Calculated properties

compound  symmetry  functional  remark  bulk modulus [GPa]  experiment
WMo3S8  Pmm2  GFN1-xTB (tight binding)  doubtful: it relaxed to a cell whose proportions differ from the given one's by over 8%  56  -
ScLiSTe  Pmm2, no. 25  PET-OMAD-S (machine-learned potential)  -  53  -
Ba$_{2}$ZrPbO$_{6}$  Fm$\bar{3}$m, no. 225  PBEsol  -  142  -
ordered Sn$_{0.5}$Ge$_{0.5}$  F$\bar{4}$3m, no. 216  GFN1-xTB (tight binding)  -  65  -
gallium phosphide (GaP)  -  PET-MAD-S 1.6 (machine-learned potential)  -  78  bulk modulus 91 GPa (zincblende)
octalithium stannate (Li$_{8}$SnO$_{6}$)  P6$_{3}$cm, no. 185  LDA  -  82  -
simple cubic Bi  Pm-3m  PBE+rVV10L  -  50  Bi (R-3m): bulk modulus 30 GPa
Ru$_{2}$CoSn  Fm$\bar{3}$m, no. 225  PBEsol  -  218  -
Ta6AlGeC4  P-6m2  PET-OMAD-S (machine-learned potential)  -  215  -
Pb$_{2}$SnTiO$_{6}$  Amm2, no. 38  SevenNet-l3i5 (machine-learned potential)  -  62  -
Pd2RuPtSi8  Pmm2  PET-OMat-S (machine-learned potential)  -  137  -
InPt  Pm$\bar{3}$m, no. 221  PET-OMat-S (machine-learned potential)  -  132  -
In$_{3}$PAsSb  Imm2, no. 44  MACE-MPA-0 (machine-learned potential)  -  51  -
CoCuGe$_{2}$  Pnnm, no. 58  PET-OMat-S (machine-learned potential)  -  126  -
fluorite-type CoSi2  Fm-3m  optB88-vdW  -  170  CoSi2 (Fm-3m): bulk modulus 158 GPa (298 K, 660 A film on Si(100), from fitted C11 and C12, Brillouin scattering)
wurtzite Si$_{0.5}$Ge$_{0.5}$  P6$_{3}$mc, no. 186  optB88-vdW  -  71  -